Computed values

At the r2SCAN level, Ni4Cu3 [#139] shows a ΔHf of 0.04 eV atom⁻¹.
At the PBEsol level, YGe3 [#63] (at p = 2 GPa) shows a density of states within about 0.2 eV of the Fermi energy of 0.310 states/eV per atom.
At the PET-OMat-S (machine-learned potential) level, Cs2RbKCd4P4 [#12] (-2% (010) biaxial strain) shows an atomic volume of 31.0 Å3/atom.
According to rev-vdW-DF2, Bi4As2Se3 [#164] (ε = +1.5% along [1-100], all other strain components zero) (remark: doubtful: the gap is so narrow that the bands may be crossed or inverted) has a theoretical minimum vertical band gap of 0.081 eV.
At the PET-OMat-S (machine-learned potential) level, RuIrNi2Al4 [#25] (+2.25% (001) biaxial strain) shows a strain energy Es of 13.02 meV/atom and an average in-plane stress (tensile positive) of 6.816 GPa.
At the mBEEF level, EuAgTeF [#129] shows a magnetization M of 1.75 μB/atom.
At the r2SCAN level, Sc2FeIn4Sn2 [I4/mmm] shows a ΔHf of -0.21 eV atom⁻¹.
At the rev-vdW-DF2 level, ScHSSe [#36] (+3% (010) biaxial strain) shows a median energy of optical transitions of 4.420 eV, a strain energy Es of 11.80 meV/atom and an average in-plane stress (tensile positive) of 2.877 GPa.